{"compound": "EuBa2O3Br", "space_group": "P4/nmm, tetragonal", "method": "r2SCAN", "net magnetization [μB per atom]": 0.86}